We ran rev-vdW-DF2 on NH₂NH on Br/Mo(110) at an Br precoverage of 5.3 atoms/nm² (slab cell with a surface area of 1.12 nm²) (remark: this method missed its lab check on clean surfaces; the layer rearranges into a higher form than its reference, and a lower one may exist) and found that its formation energy w.r.t. NH₃(g) + H₂(g) is 0.13 eV and its ΔE_ads relative to the clean surface (positive = weaker adsorption) is 0.52 eV.

When CCHCCHCO adsorbed on the Ru(0001) surface is calculated with rev-vdW-DF2 (remark: this method missed its lab check), the formation energy relative to CH₄(g), H₂O(g) and H₂(g) is 4.80 eV.

We ran HSE06 hybrid DFT on nitrogen incorporated in place of oxygen in an amorphous InGaZnO₄ network quenched at 270 kelvin per picosecond (O site, original bond lengths 1.82 Å (Ga), 2.14 Å (In), 2.32 Å (In), Fermi energy at the CBM, relative to ½N₂ and ½O₂) (remark: a learned potential made the glass; not checked against measurements, and a related check on crystals missed; one site in one model) and found that its charged-state formation energy (q = +1) is 4.76 eV and its charged-state formation energy (q = -1) is 3.59 eV.